Simulation summary

When a P(C) center (site 2 of 6) in SnSi5C6 (P3m1) (substitution level 1/24) is calculated with DFT (r2SCAN) (remark: doubtful), the cell spin magnetic moment is 0.250 μ_B and the largest on-site spin moment is 0.007 μ_B.
When a neutral V(S) center in Hf3SSe5 (P3m1) (36-atom host supercell) is calculated with r2SCAN+D3(BJ) (remark: doubtful: the moment doesn't fit the electron count, so bands are partly filled on this k-mesh), the cell spin magnetic moment is 1.75 μ_B and the largest on-site spin moment is 0.250 μ_B.
When a neutral Mo vacancy (site 1 of 4) in Mo4S5Te3 (P3m1) (36-atom cell) is calculated with PBE+D3(BJ) (remark: doubtful), the cell spin magnetic moment is 0.474 μ_B and the largest on-site spin moment is 0.068 μ_B.
When a Cl(S) center (site 1 of 4) in ZrSn3S4Se4 (P3m1) (substitution level 1/12) is calculated with PBE+D3(BJ) (remark: doubtful), the cell spin magnetic moment is 0.288 μ_B and the largest on-site spin moment is 0.019 μ_B.
When a Sc(W) center in a sheet of WTe2 (substitution level 1/12) is calculated with RPBE (remark: doubtful), the cell spin magnetic moment is 0.500 μ_B and the largest on-site spin moment is 0.050 μ_B.
We ran PBE+D3(BJ) on N substituting for O (site 2 of 5) in GeSiO4 (C2) (4.17% N) and found that its cell spin magnetic moment is 1 μ_B and its largest on-site spin moment is 0.526 μ_B.
We ran DFT-PBE on F substituting for O (6-fold site) in Sr2HfRuO6 (I4/m) (16.7% F) and found that its cell spin magnetic moment is 0.998 μ_B and its largest on-site spin moment is 0.739 μ_B.
We ran revPBE+D3(BJ) on Sn substituting for Al (4-fold site) in sillimanite (Al2SiO5) (Pnma) (1 in 8) and found that its cell spin magnetic moment is 1 μ_B and its largest on-site spin moment is 0.639 μ_B.
When a neutral Mg(Ge) center in Mg2GeSiO6 (R3) (40-atom host supercell) is calculated with revPBE, the cell spin magnetic moment is 2 μ_B and the largest on-site spin moment is 0.178 μ_B.
When Zn substituting for In in InGaSe2 (P-6m2) (1 in 8) is calculated with revPBE+D3(BJ) (remark: doubtful: the moment doesn't fit the electron count, so bands are partly filled on this k-mesh), the cell spin magnetic moment is 0.553 μ_B and the largest on-site spin moment is 0.049 μ_B.
We ran DFT (r2SCAN) on a Ba(Rb) center in RbCl (R-3m) (25% Ba doping, +1% biaxial strain in the (111) plane) (remark: doubtful) and found that its cell spin magnetic moment is 0.000 μ_B and its largest on-site spin moment is 0.000 μ_B.
When a Be(Al) center (site 1 of 4) in Ga2Al4PAs5 (P3m1) (25% Be doping) is calculated with DFT-PBE (remark: doubtful), the cell spin magnetic moment is 0.000 μ_B and the largest on-site spin moment is 0.000 μ_B.
When a neutral Ga-on-P antisite in GaP (R-3m) (28-atom cell) is calculated with DFT-PBE (remark: doubtful), the cell spin magnetic moment is 0.145 μ_B and the largest on-site spin moment is 0.019 μ_B.
When a neutral N(i) center in GaN (36-atom host supercell) is calculated with DFT-PBEsol, the cell spin magnetic moment is 1 μ_B and the largest on-site spin moment is 0.264 μ_B.
We ran DFT-PBE on S substituting for I in a sheet of LuTlPI (25% S) (remark: doubtful) and found that its cell spin magnetic moment is 0.000 μ_B and its largest on-site spin moment is 0.000 μ_B.
We ran optB88-vdW on a neutral V(O) center (site 1 of 6) in Ba2SrTi3O9 (Pmm2) (30-atom host supercell) (remark: doubtful: the moment doesn't fit the electron count, so bands are partly filled on this k-mesh) and found that its cell spin magnetic moment is 1.533 μ_B and its largest on-site spin moment is 0.381 μ_B.